Simulation summary

Calculations on IrAu2Zn3 intermetallic (No. 65) with r2SCAN meta-GGA yield an electrons per atom (filled shells, Ir 5d) of 8.5, a band centre from the Fermi level (filled shells, Ir 5d) of -2.60 eV, an electrons per atom (filled shells, Au 5d) of 9.8, a band centre from the Fermi level (filled shells, Au 5d) of -5.27 eV, an electrons per atom (filled shells, Zn 3d) of 10 and a band centre from the Fermi level (filled shells, Zn 3d) of -7.68 eV. Calculations on HoCo2Si2 (holmium cobalt silicide) (No. 139) with r2SCAN meta-GGA yield an electrons per atom (filled shells, Ho 5d) of 2.3, a band centre from the Fermi level (filled shells, Ho 5d) of -3.18 eV, an electrons per atom (filled shells, Co 3d) of 8.0, a band centre from the Fermi level (filled shells, Co 3d) of -2.19 eV, an electrons per atom (filled shells, Si 3p) of 3.0 and a band centre from the Fermi level (filled shells, Si 3p) of -3.83 eV. Calculations on CaIn2ZrO6 (calcium indium zirconium oxide) (No. 146) with r2SCAN meta-GGA yield an electrons per atom (filled shells, O 2p) of 5.0 and a band centre from the valence band top (filled shells, O 2p) of -1.55 eV. Calculations on C7H4Cu2N6 (No. 19) with r2SCAN+rVV10 yield an electrons per atom (filled shells, H 1s) of 0.7 and a band centre from the valence band top (filled shells, H 1s) of -7.09 eV. With r2SCAN+rVV10, we obtain for Tl3Hg2PaSe6 (thallium mercury protactinium selenide) (No. 12) an electrons per atom (filled shells, Tl 6s) of 1.9, a band centre from the valence band top (filled shells, Tl 6s) of -4.44 eV, an electrons per atom (filled shells, Tl 6p) of 1.0, an electrons per atom (filled shells, Hg 5d) of 9.9, a band centre from the valence band top (filled shells, Hg 5d) of -6.67 eV and an electrons per atom (filled shells, Pa 6d) of 2.8. With r2SCAN+rVV10, we obtain for KYbGeSe4 (P21) an electrons per atom (filled shells, K 3p) of 6.0, a band centre from the Fermi level (filled shells, K 3p) of -13.39 eV, an electrons per atom (filled shells, Yb 5d) of 1.8, an electrons per atom (filled shells, Yb 4f) of 13.4, a band centre from the Fermi level (filled shells, Yb 4f) of -1.48 eV and an electrons per atom (filled shells, Ge 4s) of 1.2. With r2SCAN meta-GGA, we obtain for YZr2Pd9 intermetallic (No. 123) an electrons per atom (filled shells, Y 4d) of 2.0, a band centre from the Fermi level (filled shells, Y 4d) of -3.02 eV, an electrons per atom (filled shells, Zr 4d) of 2.8, a band centre from the Fermi level (filled shells, Zr 4d) of -3.29 eV, an electrons per atom (filled shells, Pd 4d) of 9.3 and a band centre from the Fermi level (filled shells, Pd 4d) of -3.21 eV. Calculations on Cr2CoPt8 (C2/m) with r2SCAN meta-GGA yield an electrons per atom (filled shells, Cr 3d) of 4.9, a band centre from the Fermi level (filled shells, Cr 3d) of -2.25 eV, an electrons per atom (filled shells, Co 3d) of 7.5, a band centre from the Fermi level (filled shells, Co 3d) of -2.83 eV, an electrons per atom (filled shells, Pt 5d) of 9.0 and a band centre from the Fermi level (filled shells, Pt 5d) of -3.64 eV. With r2SCAN meta-GGA, we obtain for Na2CaP2O7 (P-1) an electrons per atom (filled shells, P 3p) of 1.1, a band centre from the valence band top (filled shells, P 3p) of -4.59 eV, an electrons per atom (filled shells, O 2p) of 5.1 and a band centre from the valence band top (filled shells, O 2p) of -2.28 eV. With r2SCAN+rVV10, we obtain for C17H16HgO2S2 (P21) an electrons per atom (filled shells, O 2p) of 4.4, a band centre from the valence band top (filled shells, O 2p) of -4.06 eV, an electrons per atom (filled shells, S 3p) of 4.1 and a band centre from the valence band top (filled shells, S 3p) of -2.68 eV. With r2SCAN+rVV10, we obtain for C15H14O4 (P-1) an electrons per atom (filled shells, C 2p) of 2.8, a band centre from the valence band top (filled shells, C 2p) of -4.16 eV, an electrons per atom (filled shells, H 1s) of 0.6, a band centre from the valence band top (filled shells, H 1s) of -5.17 eV, an electrons per atom (filled shells, O 2p) of 4.7 and a band centre from the valence band top (filled shells, O 2p) of -3.50 eV. With r2SCAN meta-GGA, we obtain for La2Ni4InSb3 (lanthanum nickel indium antimonide) (No. 115) an electrons per atom (filled shells, In 5s) of 1.2, a band centre from the Fermi level (filled shells, In 5s) of -5.94 eV, an electrons per atom (filled shells, In 5p) of 2.2, an electrons per atom (filled shells, Sb 5s) of 1.5, a band centre from the Fermi level (filled shells, Sb 5s) of -10.14 eV and an electrons per atom (filled shells, Sb 5p) of 3.6. With r2SCAN meta-GGA, we obtain for La2MgAu4Ga3 intermetallic (No. 115) an electrons per atom (filled shells, La 5d) of 2.1, a band centre from the Fermi level (filled shells, La 5d) of -2.31 eV, an electrons per atom (filled shells, La 4f) of 0.2, a band centre from the Fermi level (filled shells, La 4f) of -1.86 eV, an electrons per atom (filled shells, Au 5d) of 9.6 and a band centre from the Fermi level (filled shells, Au 5d) of -5.07 eV. Calculations on Li2NiO2 (Immm) with r2SCAN+U yield an electrons per atom (filled shells, Ni 3d) of 8.4, a band centre from the valence band top (filled shells, Ni 3d) of -1.84 eV, an electrons per atom (filled shells, O 2p) of 5.3 and a band centre from the valence band top (filled shells, O 2p) of -3.59 eV. With r2SCAN meta-GGA, we obtain for Ac2RuO6 (P21/c) an electrons per atom (filled shells, O 2p) of 4.7 and a band centre from the valence band top (filled shells, O 2p) of -2.55 eV. With r2SCAN meta-GGA, we obtain for Nb5Mn4P4 (niobium manganese phosphide) (No. 87) an electrons per atom (filled shells, Nb 4d) of 4.4, a band centre from the Fermi level (filled shells, Nb 4d) of -3.05 eV, an electrons per atom (filled shells, Mn 3d) of 5.9, a band centre from the Fermi level (filled shells, Mn 3d) of -2.53 eV, an electrons per atom (filled shells, P 3p) of 3.6 and a band centre from the Fermi level (filled shells, P 3p) of -5.44 eV. Calculations on NbVMn2 intermetallic (No. 123) with r2SCAN meta-GGA yield an electrons per atom (filled shells, Nb 4d) of 4.4, a band centre from the Fermi level (filled shells, Nb 4d) of -2.44 eV, an electrons per atom (filled shells, V 3d) of 3.9, a band centre from the Fermi level (filled shells, V 3d) of -1.89 eV, an electrons per atom (filled shells, Mn 3d) of 5.8 and a band centre from the Fermi level (filled shells, Mn 3d) of -2.35 eV. Calculations on As4Ni2Pd2Ti2Zr (No. 6) with r2SCAN meta-GGA yield an electrons per atom (filled shells, Zr 4d) of 3.1, a band centre from the Fermi level (filled shells, Zr 4d) of -3.02 eV, an electrons per atom (filled shells, Ti 3d) of 2.9, a band centre from the Fermi level (filled shells, Ti 3d) of -2.26 eV, an electrons per atom (filled shells, Ni 3d) of 8.9 and a band centre from the Fermi level (filled shells, Ni 3d) of -2.30 eV. With r2SCAN+rVV10, we obtain for S3SeSn2 (No. 31) an electrons per atom (filled shells, Sn 5s) of 1.2, a band centre from the valence band top (filled shells, Sn 5s) of -7.63 eV, an electrons per atom (filled shells, Sn 5p) of 2.0, an electrons per atom (filled shells, Se 4p) of 4.4, a band centre from the valence band top (filled shells, Se 4p) of -1.84 eV and an electrons per atom (filled shells, S 3p) of 4.5. Calculations on C26H46O4 (No. 2) with r2SCAN+rVV10 yield an electrons per atom (filled shells, C 2p) of 2.9, a band centre from the valence band top (filled shells, C 2p) of -5.24 eV, an electrons per atom (filled shells, H 1s) of 0.7, a band centre from the valence band top (filled shells, H 1s) of -5.41 eV, an electrons per atom (filled shells, O 2p) of 4.3 and a band centre from the valence band top (filled shells, O 2p) of -4.61 eV. With r2SCAN+rVV10, we obtain for Rb3Sc2PaS6 (C2/m) an electrons per atom (filled shells, Rb 4p) of 6.0, a band centre from the Fermi level (filled shells, Rb 4p) of -12.96 eV, an electrons per atom (filled shells, Sc 3d) of 1.6, an electrons per atom (filled shells, Pa 6d) of 2.5, an electrons per atom (filled shells, Pa 5f) of 1.8 and a band centre from the Fermi level (filled shells, Pa 5f) of -1.75 eV. Calculations on Ba2BrLuO3 (No. 129) with r2SCAN meta-GGA yield an electrons per atom (filled shells, Ba 5p) of 5.9, a band centre from the valence band top (filled shells, Ba 5p) of -11.20 eV, an electrons per atom (filled shells, Lu 5d) of 1.4, a band centre from the valence band top (filled shells, Lu 5d) of -2.05 eV, an electrons per atom (filled shells, Lu 4f) of 14 and a band centre from the valence band top (filled shells, Lu 4f) of -1.53 eV. With r2SCAN meta-GGA, we obtain for Cs2RbGaF6 (cesium rubidium gallium fluoride) (No. 225) an electrons per atom (filled shells, Cs 5p) of 5.9, a band centre from the valence band top (filled shells, Cs 5p) of -4.55 eV, an electrons per atom (filled shells, Rb 4p) of 6.0, a band centre from the valence band top (filled shells, Rb 4p) of -6.83 eV, an electrons per atom (filled shells, Ga 4s) of 0.4 and a band centre from the valence band top (filled shells, Ga 4s) of -4.02 eV. Calculations on Ti5O (titanium oxide) (No. 15) with r2SCAN meta-GGA yield an electrons per atom (filled shells, Ti 3d) of 2.9, a band centre from the Fermi level (filled shells, Ti 3d) of -1.37 eV, an electrons per atom (filled shells, O 2p) of 4.9 and a band centre from the Fermi level (filled shells, O 2p) of -7.58 eV. With r2SCAN meta-GGA, we obtain for Ir2GaAl intermetallic (No. 123) an electrons per atom (filled shells, Al 3p) of 2.1 and a band centre from the Fermi level (filled shells, Al 3p) of -5.82 eV. Calculations on CsRbHBr3 (Cmcm) with r2SCAN+rVV10 yield an electrons per atom (filled shells, Cs 5p) of 6.0, a band centre from the valence band top (filled shells, Cs 5p) of -6.73 eV, an electrons per atom (filled shells, Rb 4p) of 6.0, a band centre from the valence band top (filled shells, Rb 4p) of -9.16 eV, an electrons per atom (filled shells, H 1s) of 0.6 and a band centre from the valence band top (filled shells, H 1s) of -5.05 eV. With r2SCAN+rVV10, we obtain for C19H15NO3S (No. 2) an electrons per atom (filled shells, C 2p) of 2.7, a band centre from the valence band top (filled shells, C 2p) of -5.25 eV, an electrons per atom (filled shells, H 1s) of 0.7, a band centre from the valence band top (filled shells, H 1s) of -5.98 eV, an electrons per atom (filled shells, O 2p) of 4.5 and a band centre from the valence band top (filled shells, O 2p) of -4.15 eV. Calculations on Ce5Mn2B6 (cerium manganese boride) (No. 166) with r2SCAN meta-GGA yield an electrons per atom (filled shells, B 2p) of 2.4 and a band centre from the Fermi level (filled shells, B 2p) of -4.43 eV. Calculations on Tb3Au3Ga8 (Immm) with r2SCAN meta-GGA yield an electrons per atom (filled shells, Tb 5d) of 2.2, a band centre from the Fermi level (filled shells, Tb 5d) of -3.10 eV, an electrons per atom (filled shells, Au 5d) of 9.5, a band centre from the Fermi level (filled shells, Au 5d) of -5.64 eV, an electrons per atom (filled shells, Ga 4s) of 1.0 and a band centre from the Fermi level (filled shells, Ga 4s) of -7.52 eV. With r2SCAN meta-GGA, we obtain for PaGe3 (Pm-3m) an electrons per atom (filled shells, Ge 4p) of 2.3 and a band centre from the Fermi level (filled shells, Ge 4p) of -3.14 eV. With r2SCAN meta-GGA, we obtain for Mg3CoPd2In3 intermetallic (No. 189) an electrons per atom (filled shells, Co 3d) of 7.9, a band centre from the Fermi level (filled shells, Co 3d) of -1.89 eV, an electrons per atom (filled shells, Pd 4d) of 9.5, a band centre from the Fermi level (filled shells, Pd 4d) of -3.07 eV, an electrons per atom (filled shells, In 5s) of 1.3 and a band centre from the Fermi level (filled shells, In 5s) of -5.82 eV. With r2SCAN meta-GGA, we obtain for AgPdSbO4 (Imma) an electrons per atom (filled shells, Sb 5p) of 1.1, a band centre from the valence band top (filled shells, Sb 5p) of -6.48 eV, an electrons per atom (filled shells, O 2p) of 5.0 and a band centre from the valence band top (filled shells, O 2p) of -4.64 eV.